First-principles data

crystal & symmetry & system & theory & result \\
\hline
HfSnO$_{4}$ & P-4m2, #115 & pressure: 20 GPa & SCAN & atomic volume 10.3 Å^3/atom \\
MoRe$_{6}$Co & P-6m2, #187 & - & MACE-MPA-0 (machine-learned potential) & polycrystalline shear modulus in the Voigt-Reuss-Hill approximation 96.27 GPa; Hill-averaged Young's modulus 261.7 GPa; C$_{11}$ 441.9 GPa; C$_{12}$ 225.5 GPa; C$_{13}$ 226.5 GPa; C$_{33}$ 570.3 GPa \\